Within PBEsol, WGe2 (space group I4/mmm) (+2% biaxial strain in the (001) plane, other dimensions held) is found to have a density of electronic states g(E) within roughly 0.2 eV on either side of the Fermi level of 0.285 states/eV per atom, an avg. Fermi velocity v_F of 4.291 10⁵ m/s, an E_strained − E_unstrained of 16.74 meV atom⁻¹ and an average in-plane stress (tensile positive) of 8.548 GPa. NaAg2BiBrCl5 (space group P1) was studied in r2SCAN, where its calculated energy band gap equals 3.06 eV. Within TPSS, TiTaMoIr (space group F4̄3m) is found to have a cell volume per atom of 15.7 A^3/atom. Within SevenNet-l3i5 (machine-learned potential), MoRh₆Ga (space group P4/mmm) is found to have a K_0 of 248 GPa. La2Zn3Al (space group Cm) was studied in r²SCAN+SOC, where its calculated energy band gap equals 0.00 eV. Within BEEF-vdW, Y3AsS2 (space group P-3m1) is found to have a density of electronic states g(E) within roughly 0.2 eV on either side of the Fermi level of 0.392 states/eV per atom. CaPbGa₂O₅ (space group Cm) was studied in TM (remark: doubtful: the cell isn't fully relaxed), where its cell volume per atom equals 13.0 A^3/atom. Within vdW-DF2, Cu₂SnBr₆ (space group R3̄) is found to have an elastic modulus C44 of 3.47 GPa and a ν_VRH of 0.302. Cd₂MnI₆ (space group P3̄1m) was studied in DSH, where its calculated energy band gap equals 3.88 eV. Ta5Ru (space group C2/m) (-3% uniaxial strain along [010]) was studied in PET-OMat-S (machine-learned potential) (remark: without LO-TO splitting), where its ω_max(Γ) equals 191 cm^-1. Sc₄PdNi₂Cu (space group R3̄m) (+4.5% shear strain between [0001] and [1-100]) was studied in PBEsol (remark: without LO-TO splitting), where its ω_max(Γ) equals 273 cm^-1. Within optB88-vdW, MoC (molybdenum monocarbide) (space group Cmcm) (on the lattice of MoB) is found to have a calculated energy band gap of 0.00 eV. Experiment gives unstrained MoC (NaCl type, Fm-3m) a band gap of 0 eV (a metal, no gap). MgHfIrZn (space group F4̄3m) was studied in optB88-vdW, where its cell volume per atom equals 16.7 A^3/atom. KHg₂InSe₄ (space group I222) (+3% shear strain between [100] and [010]) was studied in PBEsol, where its static dielectric constant ε_0 equals 11.0. Ge₃Se₄O₂ (space group P1) (+1.2% biaxial strain in the (010) plane) was studied in r2SCAN (remark: without LO-TO splitting), where its ω_max(Γ) equals 790 cm^-1. Mg₆IrPd₂ (space group P3̄m1) was studied in HSE06, where its cell volume per atom equals 17.3 A^3/atom. Within optB88-vdW, Y₄AsS₃ (space group I4/mmm) is found to have a ΔE_f of -2.24 eV per atom. Within PBEsol, La₂Se₂HF (space group P6̄m2) is found to have a cell volume per atom of 19.7 A^3/atom. Within MS-B86bl, LaYPt₂ (space group Amm2) (+0.8% biaxial strain in the (001) plane) is found to have a cell volume per atom of 23.7 A^3/atom. LiCdTeI (space group R3m) was studied in PBEsol, where its K_0 equals 24 GPa. Within HSE06, BaLaCu2Zn2 (space group P-3m1) is found to have a wavenumber of the lowest-lying optical phonon at the Brillouin zone centre (negative if imaginary) of 42.22 cm^-1. Within LDA, hcp Ru (space group P63/mmc) is found to have a density of electronic states g(E) within roughly 0.2 eV on either side of the Fermi level of 0.746 states/eV per atom and an avg. Fermi velocity v_F of 7.152 10⁵ m/s. Within DD-PBE0, Na₂InYI₆ (space group R3) is found to have a calculated minimum vertical band gap of 4.231 eV. Mg2ZrTiO6 (space group C2/m) was studied in rigid-ion Morse (force field) (remark: without LO-TO splitting), where its ω_max(Γ) equals 884 cm^-1. Within HSEsol, FePt2Ni (space group P4/mmm) (-2.25% uniaxial strain along [001]) is found to have a density of electronic states g(E) within roughly 0.2 eV on either side of the Fermi level of 0.293 states/eV per atom, a spin polarization around the Fermi energy of -45.93 %, a largest on-site spin moment of 3.724 Bohr magnetons, an E_strained − E_unstrained of 4.334 meV atom⁻¹ and a uniaxial stress (tension positive) of -4.465 GPa. Within r2SCAN, HgCd₂SSe₂ (space group P3m1) (on the lattice of HgZn2SSe2) is found to have a calculated energy band gap of 0.57 eV. ordered AgZnAl₀.₅Ga₀.₅Te₃ (space group P1) was studied in r2SCAN, where its ΔE_f equals -0.43 eV per atom. ZrNb₂ReS₈ (space group P3m1) was studied in r²SCAN+D3(BJ) (remark: doubtful), where its wavenumber of the lowest-lying optical phonon at the Brillouin zone centre (negative if imaginary) equals 16.82 cm^-1. Within HISS, BaRh2P2 (space group I4/mmm) is found to have a cell volume per atom of 19.3 A^3/atom. Within r2SCAN, ordered Ta₀.₅Nb₀.₅CoSi (space group P4̄m2) (+1.5% biaxial strain in the (001) plane, other dimensions held) is found to have an avg. NN distance r_NN of 2.447 angstrom, a min. Ta–1NN distance of 2.447 angstrom and a longest center-to-vertex distance in the Ta coordination polyhedron of 2.447 angstrom. BaGaInS₄ (space group P4/nbm) (on the lattice of SrGaInS4) was studied in PBEsol, where its calculated energy band gap equals 2.17 eV. Within r2SCAN, ordered Sn₀.₅Ge₀.₅S₂ (space group Cmmm) is found to have a cell volume per atom of 21.7 A^3/atom.